DFT results

Ta in Im-3m, (110) surface, 7.0 Å film by DFT-PBEsol -> mean distance to the nearest neighbour 2.786 Å, distance between the film's outermost nuclei 4.500 Å, shortest distance between two atoms 2.786 Å
orthorhombic Ru2WZr3Si3 in Amm2, orthorhombic, (010)-oriented surface, 5.9 Å thick by DFT-PBE -> mean distance to the nearest neighbour 2.567 Å, distance between the film's outermost nuclei 4.503 Å, shortest distance between two atoms 2.411 Å
rutile-type WO2, (100)-oriented surface, 12.4 Å thick by DFT-PBEsol -> mean distance to the nearest neighbour 1.940 Å, distance between the film's outermost nuclei 12.53 Å, shortest distance between two atoms 1.876 Å
hexagonal Al5Mo in P6322, hexagonal, (10-10)-oriented surface, 4.2 Å thick by DFT (r2SCAN) -> mean distance to the nearest neighbour 2.623 Å, distance between the film's outermost nuclei 2.943 Å, shortest distance between two atoms 2.592 Å
rhombohedral GaTe in R3m, rhombohedral, nanosheet, 1L nanosheet by PBE+D3(BJ) -> mean distance to the nearest neighbour 2.565 Å, height between the outermost atoms 5.021 Å, lattice constant a 4.074 Å
orthorhombic NiCoSi2 in Pmn21, orthorhombic, (010)-oriented surface, 10.3 Å thick by DFT (LDA) -> mean distance to the nearest neighbour 2.241 Å, distance between the film's outermost nuclei 9.374 Å, shortest distance between two atoms 2.235 Å
rhombohedral ScSbSTe2 in R3m, rhombohedral, nanosheet, 1L nanosheet by PBE+D3(BJ) -> mean distance to the nearest neighbour 2.842 Å, height between the outermost atoms 6.734 Å, lattice constant a 4.008 Å
monoclinic TiGe2O6 in C2/c, monoclinic, (001)-oriented surface, 7.9 Å thick by DFT-PBEsol -> mean distance to the nearest neighbour 1.769 Å, distance between the film's outermost nuclei 8.209 Å, shortest distance between two atoms 1.682 Å
tetragonal PtCo2Fe3 in P4/mmm, tetragonal, (110)-oriented surface, 7.8 Å thick by DFT-PBE -> mean distance to the nearest neighbour 2.452 Å, distance between the film's outermost nuclei 6.036 Å, shortest distance between two atoms 2.377 Å
Ni2Pt, (001) slab, film thickness ~12 Å, {110}-oriented with respect to the parent cubic axes, Ru in place of the outermost Ni by DFT-PBEsol -> mean distance to the nearest neighbour 2.543 Å, height between the outermost atoms 10.31 Å, distance from a replaced site to the nearest atom of the rest of the film 2.550 Å
Ta2NbC3 in Immm, (001) surface, 4.8 Å film by DFT-PBE -> mean distance to the nearest neighbour 2.186 Å, distance between the film's outermost nuclei 3.200 Å, shortest distance between two atoms 2.127 Å
monoclinic ZrO2 in P21/c, monoclinic, (010)-oriented surface, 7.9 Å thick by DFT-PBE -> mean distance to the nearest neighbour 2.021 Å, distance between the film's outermost nuclei 6.824 Å, shortest distance between two atoms 1.924 Å